First-principles data

According to rigid-ion Morse (force field), tetragonal SrTiO3 (space group I4/mcm) (-0.75% biaxial strain in the (001) plane) (remark: doubtful: this method may have relaxed the cell to another structure than the given one) has a minimum optical phonon frequency ω<sub>min</sub> at the Γ point (imaginary modes negative) of 171.2 cm^-1. According to DFT-PBEsol, elpasolite Cs<sub>2</sub>NaScBr<sub>6</sub> has a minimum optical phonon frequency ω<sub>min</sub> at the Γ point (imaginary modes negative) of 13.03 cm^-1, a mean electronic dielectric constant ε<sub>∞</sub> of 3.409, a polarization-averaged long-wavelength refractive index of 1.846 and an extraordinary minus ordinary refractive index of 0.000. At the PET-OMat-S (machine-learned potential) level, Li2PbSrH6 (space group P4/mmm) shows a minimum optical phonon frequency ω<sub>min</sub> at the Γ point (imaginary modes negative) of -206.4 cm^-1. At the DFT-PBEsol level, CaZn2P2 (space group P-3m1) shows a minimum optical phonon frequency ω<sub>min</sub> at the Γ point (imaginary modes negative) of 90.89 cm^-1. At the MACE-MPA-0 (machine-learned potential) level, Zn<sub>2</sub>HgSeTe<sub>2</sub> (space group I-4m2) shows a minimum optical phonon frequency ω<sub>min</sub> at the Γ point (imaginary modes negative) of 27.76 cm^-1. At the SevenNet-0 (machine-learned potential) level, YPt<sub>2</sub>AlP (space group P4/nmm) shows a minimum optical phonon frequency ω<sub>min</sub> at the Γ point (imaginary modes negative) of -30.23 cm^-1. According to DFT-PBE, Rb<sub>2</sub>Mg<sub>2</sub>SbBi (space group P4mm) (-2% uniaxial strain along [001]) has a minimum optical phonon frequency ω<sub>min</sub> at the Γ point (imaginary modes negative) of 55.91 cm^-1. At the PET-MAD-S 1.6 (machine-learned potential) level, ZrTiPt<sub>2</sub>Si<sub>4</sub> (space group Pm) shows a minimum optical phonon frequency ω<sub>min</sub> at the Γ point (imaginary modes negative) of 98.39 cm^-1. According to Stillinger-Weber (force field), a 2D sheet of Mo<sub>2</sub>SSe<sub>3</sub> (+1.5% biaxial strain in its plane) has a minimum optical phonon frequency ω<sub>min</sub> at the Γ point (imaginary modes negative) of 123.2 cm^-1. According to DFT-PBE, VTaO<sub>4</sub> (space group R-3m) (on the lattice of LuTaO4) has a minimum optical phonon frequency ω<sub>min</sub> at the Γ point (imaginary modes negative) of -120.8 cm^-1. According to SevenNet-l3i5 (machine-learned potential), Ge1 O6 Si2 Zn1 (space group R3, no. 146) (remark: doubtful: it relaxed to a cell whose proportions differ from the given one's by over 8%) has a minimum optical phonon frequency ω<sub>min</sub> at the Γ point (imaginary modes negative) of 130.6 cm^-1. At the MACE-MPA-0+D3(BJ) (machine-learned potential) level, In8Se5S3 (space group P3m1) shows a minimum optical phonon frequency ω<sub>min</sub> at the Γ point (imaginary modes negative) of 13.03 cm^-1. According to DFT-PBEsol, CSi<sub>3</sub> (space group P2<sub>1</sub>/m) has a minimum optical phonon frequency ω<sub>min</sub> at the Γ point (imaginary modes negative) of -638.9 cm^-1. At the DFT-PBEsol level, Zn3SeTe2 (space group Imm2) shows a minimum optical phonon frequency ω<sub>min</sub> at the Γ point (imaginary modes negative) of 57.49 cm^-1. According to PET-OMAD-S (machine-learned potential), SnPN<sub>3</sub> (space group Amm2) has a minimum optical phonon frequency ω<sub>min</sub> at the Γ point (imaginary modes negative) of -60.26 cm^-1. According to DFT-PBE, Pb<sub>2</sub>SeTe (space group P3m1) has a minimum optical phonon frequency ω<sub>min</sub> at the Γ point (imaginary modes negative) of 29.39 cm^-1.